According to DD-RSH-CAM, Al<sub>3</sub>In<sub>3</sub>P<sub>4</sub>As<sub>2</sub> [P3m1] has a theoretical widest gap in the density of states around E<sub>F</sub> of 1.791 eV and a theoretical gap between the highest occupied and lowest unoccupied levels of 1.791 eV.
At the r²SCAN level, Ga replacing Si (Ga<sub>Si</sub>) (6-fold site) in Nb<sub>10</sub>Si<sub>7</sub> [P-31m] (1 in 14) shows a length of lattice vector a of 7.682 Å, a c of 5.334 Å, an average bond length at the dopant site (6 nearest neighbors) of 2.510 Å and a relative variation of the volume per atom of 0.367 %.
At the r²SCAN level, the AuNiPd<sub>2</sub>(10-10) surface [R-3m] (7.9 Å film) shows an electronic DOS in a window of about ±0.2 eV centered on the Fermi energy of 0.598 states/eV per atom, an electron spin polarization in an energy window around E<sub>F</sub> of -48.84 % and a maximum site-projected spin moment of 1.245 μ_B.
According to r²SCAN, Sr4HfTiO8 [Cmmm] has a cell volume per atom of 14 Å^3/atom.
At the HSE level, the (101) surface of V4SiSb2 [I4/mcm] (8.4 Å film) shows an electronic DOS in a window of about ±0.2 eV centered on the Fermi energy of 0.421 states/eV per atom.
According to HSE, N replacing O (N<sub>O</sub>) in pinchite (Hg<sub>5</sub>O<sub>4</sub>Cl<sub>2</sub>) (1 in 16) has a length of lattice vector a of 6.224 Å, a cell parameter along the b axis of 11.96 Å, a c of 11.70 Å, an average bond length at the dopant site (3 nearest neighbors) of 2.064 Å and a relative variation of the volume per atom of 0.924 %.
At the r²SCAN+SOC level, the V<sub>2</sub>Sc<sub>2</sub>O<sub>7</sub>(010) surface [C2/m] (4.4 Å film) shows a net spin moment of 0.2 μ_B/atom.
At the r²SCAN level, the Ni<sub>3</sub>Ta<sub>2</sub>(110) surface [P4/nmm] (8.9 Å film) shows a mean distance to the closest neighbouring atom of 2.484 Å, a distance between the top and bottom atomic planes of the slab of 6.660 Å and a smallest interatomic separation of 2.458 Å.
At the r²SCAN level, ordered SrSbO<sub>2</sub>Br<sub>0.5</sub>Cl<sub>0.5</sub> [Pm] shows a cell volume per atom of 22 Å^3/atom.
According to HSE, a neutral Se vacancy (next to 4 Zn) in MgZn4Se5 [I-4] (30-atom cell, from the pure elements) has a formation energy of 3.9 eV.
According to r²SCAN+rVV10, Se substituting for Br (next to 1 Ca and 2 Pb) in a sheet of Ca2PbBr6 (1 in 18) has an EA of 6.4 eV.
At the MN12-SX level, ordered Mg<sub>0.5</sub>Zn<sub>0.5</sub>S<sub>0.75</sub>Se<sub>0.25</sub> [R3m] shows a theoretical widest gap in the density of states around E<sub>F</sub> of 2.997 eV and a theoretical gap between the highest occupied and lowest unoccupied levels of 2.997 eV.
According to HSE, a neutral vacant Sr site (Va<sub>Sr</sub>) in In<sub>3</sub>Sr<sub>2</sub> [Fdd2] (30-atom cell, In-rich) (remark: doubtful: it includes the strain energy of another functional's geometry) has a formation energy of 1.4 eV.
At the r²SCAN level, LaZr2NbO8 [C2] shows a theoretical widest gap in the density of states around E<sub>F</sub> of 3.930 eV and a theoretical gap between the highest occupied and lowest unoccupied levels of 3.930 eV.
At the LDA level, Cd replacing Mg (Cd<sub>Mg</sub>) (12-fold site) in Mg<sub>2</sub>Ge [P4/nmm] (1 in 16) shows an electronic DOS in a window of about ±0.4 eV centered on the Fermi energy of 0.268 states/eV per atom.
At the TM level, the (11-20) surface of Ba4N2HBr [R-3m] (8.0 Å film) (remark: doubtful: it includes the strain energy of another functional's geometry) shows a specific surface energy of 0.5 J/m^2.
At the r²SCAN level, Ni replacing Cr (Ni<sub>Cr</sub>) in Al<sub>2</sub>Rh<sub>4</sub>MnCr [P4/mmm] (1 in 4) shows a substitution energy of 0.2 eV.
According to LDA, μ-Ni<sub>7</sub>Ta<sub>6</sub> has a theoretical energy gap of 0.0 eV.
At the N12 level, Ta<sub>5</sub>CN<sub>4</sub> [P-6m2] shows an E<sub>form</sub> of -0.9 eV atom⁻¹.
According to GGA-PBEsol, Co<sub>2</sub>SrPAs [I4mm] has a softest optical mode frequency at q = 0 (negative if unstable) of 120.9 cm⁻¹.
At the r²SCAN-L level, NaTePO<sub>5</sub> [P-1] (remark: doubtful: it includes the strain energy of another functional's geometry) shows an E<sub>form</sub> of -1.8 eV atom⁻¹.
According to r²SCAN+SOC, the (001) surface of ZrIn2 [I41/amd] (13.6 Å film) has an electronic DOS in a window of about ±0.2 eV centered on the Fermi energy of 0.367 states/eV per atom.
According to r²SCAN, Ni<sub>8</sub>B<sub>3</sub>C [P422] has a D<sub>calc</sub> of 8.368 g/cm³, a mean distance to the closest neighbouring atom of 2.093 Å, a length of lattice vector a of 4.888 Å, a c of 4.270 Å, an average nearest-neighbor distance around B (CN = 10) of 2.113 Å and an average nearest-neighbor distance around C (CN = 10) of 2.097 Å.
At the r²SCAN+rVV10 level, the CoZrC(10-10) surface [P-62m] (5.1 Å film) shows a net spin moment of 0.3 μ_B/atom.
According to TM, WTaS<sub>4</sub> [Pmmn] has an electronic DOS in a window of about ±0.4 eV centered on the Fermi energy of 0.428 states/eV per atom.
According to HSE12s, Cl replacing Se (Cl<sub>Se</sub>) in NpOSe [P4/nmm] (1 in 8) has a M<sub>tot</sub> per cell of 25 μ_B and a maximum site-projected spin moment of 3.053 μ_B.
According to r²SCAN, Mo replacing Sn (Mo<sub>Sn</sub>) in cubic SnBaO<sub>3</sub> (1 in 7) has a length of lattice vector a of 4.127 Å, an average bond length at the dopant site (6 nearest neighbors) of 2.044 Å and a relative variation of the volume per atom of -0.316 %.
At the HSE level, Fe substituting for Cu in GeCu2O4 [C2/c] (1 in 8) (remark: doubtful) shows a theoretical widest gap in the density of states around E<sub>F</sub> of 1.208 eV.
According to HSE12s, Au substituting for Ag (next to 11 Ag and 1 Al) in Ag6Al [C2/m] (1 in 24) has an electronic DOS in a window of about ±0.4 eV centered on the Fermi energy of 0.235 states/eV per atom.
At the HSE level, a neutral vacant In site (Va<sub>In</sub>) (site 4 of 4) in In<sub>7</sub>NP<sub>6</sub> [Imm2] (28-atom cell, from the pure elements) (remark: doubtful: it includes the strain energy of another functional's geometry) shows a formation energy of 4.3 eV.
At the GGA-PBEsol level, the MoScO<sub>2</sub>(10-10) surface [R-3m] (4.4 Å film) shows a specific surface energy of 1.2 J/m^2.
At the r²SCAN level, the (010) surface of Mg2Rh3Si [Cmmm] (12.7 Å film) shows a vacuum work function of 4.4 eV.